Simulation summary

formula; symmetry; case; method; remark; result; experiment
hexagonal CMgN2(11-20) surface; P6_3/mmc, no. 194; thickness t = 8.1 Å; SCAN+rVV10; doubtful: it includes the strain energy of another functional's geometry; surface energy σ 0.98 J/m^2; -
tetragonal Ti4Ag3 intermetallic; I4/mmm, no. 139; (110) slab, thickness t = 6.1 Å; r2SCAN+rVV10; -; electronic density of states near the Fermi level (within about 0.2 eV) 1.431 states/eV per atom; -
Ag2TeI6; P-31m; sheet, 4 layers; r2SCAN; -; calculated energy gap 1.58 eV; -
orthorhombic Ag2GeMgS4; Pmn2_1, no. 31; -; r2SCAN; -; "lattice parameter along the a axis 7.688 Å; length of lattice vector b 7.072 Å; c lattice constant 6.580 Å"; -
monoclinic ordered Cd0.2Hg0.8S0.5Se0.5; Cm, no. 8; Al substitutional on Hg (AlHg) (site 8 of 8), on 1 of 16 sublattice sites; vdW-DF2; -; calculated electronic gap between occupied and empty levels 0.000 eV; -
BaAlSnH (barium aluminum tin hydride); -; (11-20)-oriented slab, approximately 11 Å thick, indexed in the unit cell of the ordered structure; WC; -; calculated energy gap 0.31 eV; -
cubic Cu2ZnO4 (copper zinc oxide); Fd-3m, no. 227; -; HSE06; -; calculated energy gap 1.47 eV; -
Ba5Ca; P4/mmm; (101) surface, 13.7 Å film; vdW-DF2; -; electronic density of states near the Fermi level (within about 0.2 eV) 1.604 states/eV per atom; -
orthorhombic YGe3 (yttrium germanide); Cmcm, no. 63; (100) slab, thickness t = 6.0 Å; r2SCAN; -; work function 4.23 eV; -
Nb; Im-3m; -; LDA; -; electronic density of states near the Fermi level (within about 0.4 eV) 1.453 states/eV per atom; -
Ba3Sn2O7; Cmmm; S substituting for O (site 4 of 4), 1 in 14; OFR2; -; substitution energy E_sub 1.16 eV; -
rhombohedral HfNb2WC3 (hafnium niobium tungsten carbide); R3m, no. 160; Mo substitutional on Nb (MoNb) (3-fold site), on 1 of 14 sublattice sites; r2SCAN; -; substitution energy E_sub 0.47 eV; -
cubic FeZrF6 (iron zirconium fluoride); Fm-3m, no. 225; neutral Zr vacancy (VZr), 32 atoms per supercell, pure elements as reference; r2SCAN; doubtful: the run may have ended in a false, metastable or unconverged electronic or spin state; E_form 10.44 eV; -
orthorhombic Ag2GeS4Sb; Pmn2_1, no. 31; N substitutional on S (NS) (site 2 of 3), on 1 of 16 sublattice sites; SOGGA; doubtful: the cells may differ in a second way, such as a distortion that only some of them made, so their differences needn't come from the stated change; electronic density of states near the Fermi level (within about 0.4 eV) 0.141 states/eV per atom; -
RuIrCu2Al8; C222; Ga substituting for Al (next to 11 Al, 2 Cu, 1 Ir and 1 Ru), 1 in 24; PET-OMat-S (machine-learned potential); -; substitution energy E_sub 0.27 eV; -
monoclinic Pt2Ag3 intermetallic; P2/m, no. 10; neutral Pt vacancy (VPt) (next to 10 Ag and 2 Pt), 40-site supercell, μ_Ag at the Ag-rich limit; HSE06; doubtful: it includes the strain energy of another functional's geometry; E_form 0.92 eV; -
Ca2SF2; I4/mmm; -; HSE06; -; calculated energy gap 4.40 eV; -
CsKCd2Sb2; P-3m1; neutral Sb vacancy, 24-atom cell; HLE17; doubtful: the moment doesn't fit the electron count, so bands are partly filled on this k-mesh; "total magnetization of the cell 0.829 μB; max. atomic spin moment ms 0.036 μB"; -
orthorhombic ordered LaZn2In0.5Ga0.5; Pmm2, no. 25; -; PBEsol; -; calculated energy gap 0.00 eV; -
trigonal MgS5TeZn5; P3m1, no. 156; neutral S vacancy (VS) (site 1 of 5), 48 atoms per supercell; DD-RSH-CAM; -; "calculated largest energy gap near the Fermi level 1.607 eV; calculated electronic gap between occupied and empty levels 1.607 eV"; -
orthorhombic ordered InAs0.4Sb0.6(010) surface; Imm2, no. 44; thickness t = 11.2 Å; HISS; -; calculated lowest direct band-gap energy E_dir 1.156 eV; "bulk InAs0.4Sb0.6 (alloy, F-43m): optical gap 0.1 eV (298 K, approximate composition of gap minimum; may be raised by Moss-Burstein shift, optical absorption)"
rhombohedral ordered Rb2S0.5Se0.5(11-20) surface; R-3m, no. 166; thickness t = 8.3 Å; HSE06; -; "avg. NN distance rNN 3.322 Å; slab thickness between the outermost nuclei 5.646 Å; minimum interatomic distance 3.269 Å"; -
LaIrIn2; Cmcm; (010) surface, 10.2 Å film; r2SCAN; -; "avg. NN distance rNN 2.856 Å; slab thickness between the outermost nuclei 8.550 Å; minimum interatomic distance 2.770 Å"; -
trigonal ordered Cd0.25Zn0.75S0.625Se0.375; P3m1, no. 156; neutral S vacancy (VS) (site 3 of 5), 48 atoms per supercell; HSE06; -; "calculated largest energy gap near the Fermi level 1.793 eV; calculated electronic gap between occupied and empty levels 1.793 eV"; -
trigonal Cl6GeScTl; P312, no. 149; -; vdW-DF3-opt2; doubtful: it includes the strain energy of another functional's geometry; ΔEf -1.62 eV per atom; -
tetragonal Ti5Se4 (titanium selenide); I4/m, no. 87; Si substitutional on Ti (SiTi) (12-fold site), on 1 of 15 sublattice sites; HSE06; -; substitution energy E_sub 1.19 eV; -
V12Al3Ge; Pmmm; -; PBEsol; -; electronic density of states near the Fermi level (within about 0.4 eV) 1.340 states/eV per atom; -
tetragonal Ta4FePt intermetallic; P4/mcc, no. 124; -; PBEsol; -; "electronic density of states near the Fermi level (within about 0.4 eV) 0.922 states/eV per atom; G_VRH 81.07 GPa; polycrystalline Young's modulus (Hill) 218.9 GPa; single-crystal elastic constant C11 355.5 GPa; single-crystal elastic constant C12 214.9 GPa; single-crystal elastic constant C13 152.2 GPa"; -
monoclinic BaSr5O6 (barium strontium oxide); C2/m, no. 12; (010) slab, thickness t = 16.5 Å; SG4; -; ionisation energy 2.94 eV; -
Sc3Ti5N8; R-3m; neutral Ti-on-Sc antisite, 32-atom cell; r2SCAN+rVV10; -; electronic density of states near the Fermi level (within about 0.4 eV) 0.367 states/eV per atom; -
CaPtAl2 intermetallic; -; (11-20)-oriented slab, ca. 9 Å thick, in the ordered crystal's own setting, outermost Al sites occupied by Ga; HSE06; -; electronic density of states near the Fermi level (within about 0.2 eV) 0.387 states/eV per atom; -
BaIn2Ir4Sn4; I-42m; Pb substituting for Sn, 1 in 12; r2SCAN+rVV10+SOC; doubtful: it includes the strain energy of another functional's geometry; substitution energy E_sub 0.75 eV; -